Calculations on rhombohedral GaInZn3O6 (space group R3m, #160) with DD-r²SCANH with spin-orbit coupling yield a calculated energy gap of 3.74 eV. When GaInZn3O6 (amorphous) is measured, the optical gap is 2.95 eV (298 K, nominal target composition, film Zn content differs, Tauc plot).

With r²SCAN+rVV10, we obtain for monoclinic MoCa3O6 (space group P2_1/c, #14) a total magnetic moment per atom of 0.00 μB per atom.